Computed values

rhombohedral AcO2Rb [R-3m], temperature: 300, doping: 20; r2SCAN meta-GGA; conductivity mass with 10²⁰ electrons per cm³ at 300 K 0.44 mₑ; complexity factor with 10²⁰ electrons per cm³ at 300 K 1.1; peak power factor with electrons at 300 K for 10 fs along the best axis 2.7 μW/(cm K²); conductivity mass with 10²⁰ holes per cm³ at 300 K 1.34 mₑ; complexity factor with 10²⁰ holes per cm³ at 300 K 3.4; peak power factor with holes at 300 K for 10 fs along the best axis 21.7 μW/(cm K²)
trigonal SbTbTeZn [P3m1], temperature: 300, doping: 20; r2SCAN meta-GGA; conductivity mass with 10²⁰ electrons per cm³ at 300 K 0.48 mₑ; complexity factor with 10²⁰ electrons per cm³ at 300 K 4.7; peak power factor with electrons at 300 K for 10 fs along the best axis 20.5 μW/(cm K²); conductivity mass with 10²⁰ holes per cm³ at 300 K 0.31 mₑ; complexity factor with 10²⁰ holes per cm³ at 300 K 1.7; peak power factor with holes at 300 K for 10 fs along the best axis 4.5 μW/(cm K²)